Calculated properties

Compound; Space group; System; Theory; Remark; Result
intermetallic YNi4In; F-43m, No. 216; -; r2SCAN+rVV10; -; density of states within about 0.2 eV of the Fermi level 0.672 states/eV per atom
Hf4GaC2Se; P-6m2, No. 187; -; DFT-r2SCAN; -; density of states within about 0.2 eV of the Fermi level 0.196 states/eV per atom
molybdenum platinum sulfide (Mo2PtS6); C2/m, No. 12; at the lattice parameters of Sn2PtS6; rev-vdW-DF2; -; density of states within about 0.2 eV of the Fermi level 0.491 states/eV per atom
strontium nickel zinc germanide (SrNiZnGe2); I4mm, No. 107; -; DFT-r2SCAN; -; "density of states within about 0.2 eV of the Fermi level 0.429 states/eV per atom; Drude plasma energy (mean over directions) 5.081 eV; Drude plasma energy (in the basal plane) 5.405 eV; Drude plasma energy (along c) 4.361 eV; resistivity times mean free path, ρλ (mean over directions) 13.07 10⁻¹⁶ Ω m²; resistivity times mean free path, ρλ (in the basal plane) 11.42 10⁻¹⁶ Ω m²"
ordered TiS1.5Te0.5; P3m1, No. 156; -; rVV10; -; "density of states within about 0.2 eV of the Fermi level 0.449 states/eV per atom; shear modulus (Hill average) 16.49 GPa; Young's modulus (Hill average) 43.14 GPa; elastic constant C11 106.9 GPa; elastic constant C12 28.03 GPa; elastic constant C13 14.39 GPa"
HfTiNi6; Cmmm; -; SOGGA; -; density of states within about 0.2 eV of the Fermi level 0.778 states/eV per atom
silver cobalt phosphide (AgCoP); F-43m, No. 216; at the lattice parameters of RhCoP; DFT-HSE06; -; "density of states within about 0.2 eV of the Fermi level 0.246 states/eV per atom; spin polarisation near the Fermi level 20.46 %; largest spin moment on one atom 1.560 μB"
intermetallic Cu3Al5; P-6m2, No. 187; -; rSCAN; -; density of states within about 0.2 eV of the Fermi level 0.248 states/eV per atom
NiAs-type titanium monosulphide; -; -; rSCAN; -; "density of states within about 0.2 eV of the Fermi level 0.629 states/eV per atom; mean Fermi velocity 2.696 10⁵ m/s"
intermetallic SrHgSn; P63mc, No. 186; -; TASK; -; density of states within about 0.2 eV of the Fermi level 0.042 states/eV per atom
SnPbGe2Te6; P312; -; r2SCAN+rVV10; -; density of states within about 0.2 eV of the Fermi level 0.282 states/eV per atom
Hf2Ta2CN3; P3m1, No. 156; at the lattice parameters of Hf2Zr2CN3; DFT-PBEsol; -; density of states within about 0.2 eV of the Fermi level 0.372 states/eV per atom
intermetallic TaVGa2; Amm2, No. 38; +1.6% biaxial strain parallel to (001); DFT-HSE06; -; "density of states within about 0.2 eV of the Fermi level 0.222 states/eV per atom; mean Fermi velocity 3.767 10⁵ m/s; energy relative to the unstrained cell 6.610 meV/atom; mean in-plane stress, positive in tension 4.250 GPa"
BaAuZn2; R-3m; -; TM; -; "density of states within about 0.2 eV of the Fermi level 0.700 states/eV per atom; mean Fermi velocity 4.986 10⁵ m/s"
InB2P2Sb; P3m1, No. 156; -; DFT-r2SCAN; -; density of states within about 0.2 eV of the Fermi level 0.092 states/eV per atom
titanium molybdenum aluminum nitride (Ti2MoAlN2); Imm2, No. 44; at 8 GPa; HISS; doubtful: the cell may not be fully relaxed; density of states within about 0.2 eV of the Fermi level 0.460 states/eV per atom
In3Al2NSb4; R3m, No. 160; -; DFT-HSE06; -; density of states within about 0.2 eV of the Fermi level 0.097 states/eV per atom
lutetium copper silicide (LuCuSi); P63mc, No. 186; +3% (0001) biaxial strain, out-of-plane dimension fixed; DFT-r2SCAN; -; "density of states within about 0.2 eV of the Fermi level 0.151 states/eV per atom; energy relative to the unstrained cell 26.25 meV/atom; mean in-plane stress, positive in tension 7.600 GPa"
intermetallic CaMgZnAl; F-43m, No. 216; at 1.5 GPa; r2SCAN+D4; -; "density of states within about 0.2 eV of the Fermi level 0.270 states/eV per atom; mean Fermi velocity 10.09 10⁵ m/s"
intermetallic NbCd2; P6/mmm, No. 191; -; MS-PBEl; -; "density of states within about 0.2 eV of the Fermi level 0.962 states/eV per atom; mean Fermi velocity 2.333 10⁵ m/s"
ZrNbRe2; P4/mmm; -; DFT-PBEsol; -; "density of states within about 0.2 eV of the Fermi level 0.588 states/eV per atom; mean Fermi velocity 5.524 10⁵ m/s"
strontium tin lead silicide (Sr2SnPbSi); Pm, No. 6; +2.4% (010) biaxial strain, out-of-plane dimension fixed; r2SCAN+SOC; -; "density of states within about 0.2 eV of the Fermi level 0.394 states/eV per atom; energy relative to the unstrained cell 10.07 meV/atom; mean in-plane stress, positive in tension 2.004 GPa"
PdAu2Zn2; R-3m; -0.5% biaxial strain in the (0001) plane; DFT (LDA); -; density of states within about 0.2 eV of the Fermi level 0.220 states/eV per atom
titanium niobium selenide (TiNbSe4); P2/m, No. 10; -1% biaxial strain parallel to (001); GFN1-xTB (tight binding); doubtful: it relaxed to a cell whose proportions differ from the given one's by over 8%; "density of states within about 0.2 eV of the Fermi level 1.323 states/eV per atom; energy relative to the unstrained cell 0.501 meV/atom; mean in-plane stress, positive in tension -0.706 GPa"
intermetallic Sc2Pd2ZnAu; Amm2, No. 38; -; DFT-HSE06; -; density of states within about 0.2 eV of the Fermi level 0.381 states/eV per atom
intermetallic Ag2AuSn2; P3m1, No. 156; at 3 GPa; WC; doubtful: the cells may differ in a second way, such as a distortion that only some of them made, so their differences needn't come from the stated change; density of states within about 0.2 eV of the Fermi level 0.367 states/eV per atom
Au2AgIn2Sn; P-4m2; -; DFT-PBEsol; -; "density of states within about 0.2 eV of the Fermi level 0.338 states/eV per atom; shear modulus (Hill average) 14.44 GPa; Young's modulus (Hill average) 40.90 GPa; elastic constant C11 106.7 GPa; elastic constant C12 72.22 GPa; elastic constant C13 69.73 GPa"
copper monoxide (CuO); F-43m, No. 216; -; MS2; -; "density of states within about 0.2 eV of the Fermi level 1.149 states/eV per atom; mean Fermi velocity 2.888 10⁵ m/s"
barium zinc germanide (BaZnGe); P63/mmc, No. 194; -; rMGGAC; -; density of states within about 0.2 eV of the Fermi level 0.170 states/eV per atom
Nb2CuCS2; P3m1, No. 156; -1.5% biaxial strain parallel to (11-20); DFT-r2SCAN; -; "density of states within about 0.2 eV of the Fermi level 0.240 states/eV per atom; energy relative to the unstrained cell 6.867 meV/atom; mean in-plane stress, positive in tension -5.011 GPa"
intermetallic Sc4HfCu; P4/mmm, No. 123; -; WC; -; density of states within about 0.2 eV of the Fermi level 1.283 states/eV per atom
intermetallic ScAgAlSn; Pmmm, No. 47; -; DFT-r2SCAN; -; "density of states within about 0.2 eV of the Fermi level 0.310 states/eV per atom; mean Fermi velocity 7.943 10⁵ m/s; Drude plasma energy (mean over directions) 5.431 eV; resistivity times mean free path, ρλ (mean over directions) 14.60 10⁻¹⁶ Ω m²"